Calculated properties

formula & symmetry & case & functional & formation energy [eV] \\
\hline
InGa3Al4As8 & C2 & Al_Ga[0] defect (site 1 of 2), 32-atom cell, from the pure elements & DFT-r2SCAN & -0.38 \\
Y2RuCoSi2 & P-4m2 & Si_Co[0] defect, 24-atom cell, from the pure elements & PET-OMat-S (machine-learned potential) & 1.23 \\